The neutral point defect Vac(Ga) (8-fold site) in Ga₃Co₄Mn in No. 47 (32-atom cell) was studied in PBEsol+DMFT, where its largest persistent d-electron local moment in the paramagnet equals 3.414 μB and its largest instantaneous d-electron local moment equals 3.601 μB. Within PBEsol+DMFT, the Fe₂SrNAs(100) surface in No. 63 (5.8 Å film) is found to have a largest persistent d-electron local moment in the paramagnet of 1.391 μB, a largest instantaneous d-electron local moment of 2.147 μB and a quasiparticle mass enhancement of 2.653. SnPd₂Ti₂ in No. 166 was studied in PBEsol+DMFT, where its largest persistent d-electron local moment in the paramagnet equals 0.505 μB, its largest instantaneous d-electron local moment equals 1.704 μB and its quasiparticle mass enhancement equals 1.464. The point defect Ru(W) in 2H-WTe₂ (12.5% Ru) was studied in PBEsol+DMFT, where its largest persistent d-electron local moment in the paramagnet equals 0.000 μB and its largest instantaneous d-electron local moment equals 1.385 μB.